{"compound": "Ga3AuHf3", "space_group": "C2/m, No. 12", "method": "r²SCAN", "EFG Vzz (Au) [×10²¹ V/m²]": 18.6, "asymmetry parameter of the electric field gradient at Au": 0.41, "absolute value of the nuclear quadrupole coupling constant of gold [MHz]": 246, "highest Au NQR frequency [MHz]": 126}
{"compound": "CrLi5Br8", "space_group": "Cmmm, No. 65", "method": "r²SCAN with spin–orbit coupling", "magnetocrystalline anisotropy K [MJ/m³]": 0.0087, "MAE [meV per magnetic atom]": 0.018}